La₂Pd₅Au₅ (Pmmm)
functional: r²SCAN
plasma frequency ωp: 4.07 eV
square root of the mean-square Fermi velocity: 6.65 ×10⁵ m/s
ρ0λ product: 21.0 ×10⁻¹⁶ Ω m²
minimum plasma frequency: 3.89 eV
plasma frequency along the direction where it is highest: 4.23 eV
ρλ along the most favorable axis: 19.6 ×10⁻¹⁶ Ω m²

CsTbBeSe₃ (Cmcm)
functional: r2SCAN+rVV10
Be–Se nearest-neighbor distance: 2.23 Å
Tb–Se nearest-neighbor distance: 2.81 Å
Cs–Se nearest-neighbor distance: 3.60 Å

FeAl (iron monoaluminide) (Imma)
functional: r²SCAN
3d-projected electron count per Fe site in the occupied bands: 6.9
Fe 3d-band center vs. EF (occupied states): -2.57 eV
3p-projected electron count per Al site in the occupied bands: 2.5
Al 3p-band center vs. EF (occupied states): -4.12 eV

Cs3K2NpO6 (C2/m)
functional: r²SCAN
5f-projected electron count per Np site in the occupied bands: 3.5
Np 5f-band center vs. VBM (occupied states): -1.58 eV
2p-projected electron count per O site in the occupied bands: 4.8
O 2p-band center vs. VBM (occupied states): -1.41 eV

Sc₆Cu₅ (Immm)
functional: r²SCAN
formation energy per atom: -0.2 eV atom⁻¹

Y3PS6 (Cmc21)
functional: r²SCAN
c-axis hole mass mh,c: 0.54 m₀
a-axis hole effective mass: 2.4 m₀
b-axis hole mass mh,b: 9.0 m₀

C₃₅H₃₈O₅ (P1)
functional: r2SCAN+rVV10
H–O nearest-neighbor distance: 0.97 Å
C–H nearest-neighbor distance: 1.08 Å
C–O nearest-neighbor distance: 1.23 Å
distance between nearest carbon atoms: 1.39 Å

Sc₃Ru₂PtGa₃ (P6̄2m)
functional: r²SCAN
spectral reflectance R(λ) at 450 nm: 58 %
spectral reflectance R(λ) at 550 nm: 49 %
spectral reflectance R(λ) at 633 nm: 46 %
spectral reflectance R(λ) at 650 nm: 48 %

BaLaMg₂Sn₂ (P3̄m1)
functional: r²SCAN
Mg–Sn nearest-neighbor distance: 2.90 Å
La–Mg nearest-neighbor distance: 3.36 Å
Ba–Sn nearest-neighbor distance: 3.74 Å

Cs₃AgCd₂F₉ (P3̄m1)
functional: r²SCAN
formation energy per atom: -2.5 eV atom⁻¹

Zr₃Al₂ (P4/mbm)
functional: r²SCAN
interband ε2 at 3 eV: 13
interband ε2 at 5 eV: 8.6

SrGe₄O₉ (P321)
functional: r²SCAN
average QTAIM charge of Sr: 1.74 e
average QTAIM charge of Ge: 2.51 e
average QTAIM charge of O: -1.31 e

Sr₂LaMg (P4mm)
functional: r²SCAN
perceptual lightness L*: 81
a* coordinate in CIELAB color space: -1
b* (CIELAB color): 5
C*ab: 5

C₆H₄Cl₄GaNSTe (P1̄)
functional: r2SCAN+rVV10
conduction-band effective mass at 7° from [011]: 1.9 m₀
electron effective mass m* along a direction tilted 7° from the reciprocal axis a*: 7.0 m₀

CaPd₃P (P4/nmm)
functional: r²SCAN
perceptual lightness L*: 77
a* coordinate in CIELAB color space: -3
b* (CIELAB color): 1
C*ab: 3

(H3O)BF4 (P-1)
functional: r2SCAN+rVV10
average QTAIM charge of H: 0.70 e
average QTAIM charge of B: 2.52 e
average QTAIM charge of O: -1.24 e
average QTAIM charge of F: -0.85 e

Ba₃CeVS₆ (R3̄c)
functional: HSE
calculated band gap Eg: 1.5 eV

BaAg2GaF8 (P-1)
functional: r²SCAN
C44: 19.3 GPa
C55: 15.8 GPa
C66: 15.1 GPa
C14: 0.6 GPa
C15: -8.7 GPa
C16: -9.7 GPa

K₄PaU₃O₁₂ (Im3̄m)
functional: r2SCAN+U
⟨V_Bader⟩(K): 18.5 Å^3
⟨V_Bader⟩(Pa): 15.6 Å^3
⟨V_Bader⟩(U): 15.4 Å^3
⟨V_Bader⟩(O): 15.6 Å^3

CaMgVF₆ (P3̄1c)
functional: r2SCAN+U shifted to the HSE06 gap
index of refraction at 589 nm for light polarized perpendicular to the c-axis: 1.46
index of refraction for c-polarized light (589 nm): 1.45

La₂CuTe₄ (P2₁)
functional: r2SCAN+rVV10
DOS at the Fermi level: 0.072 per eV per atom

K2NaVBr6 (Fm-3m)
functional: r2SCAN+U+rVV10 shifted to the HSE06 gap
static refractive index n(0): 1.82
high-frequency dielectric constant: 3.31
index of refraction at 589 nm: 1.89
energy at which direct absorption first reaches 1 per micrometre: 2.65 eV
calculated absorption onset relative to the band gap: 0.03 eV
energy at which direct absorption first reaches 10 per micrometre: 3.22 eV

Rb₂U₂SnSe₆ (C2/m)
functional: r2SCAN+rVV10
magnetization M: 0.4 μB/atom

LiCr₅Se₈ (Cm)
functional: r²SCAN
E_above_hull: 25 meV/atom
E_coh: 3.69 eV atom⁻¹
D_calc: 4.82 g/cm3